formula, space group, method, valence spin splitting [meV], conduction spin splitting [meV]
sodium vanadium oxide Na3V5O14, "P31m, no. 157", r2SCAN+SOC, 0.00, 0.00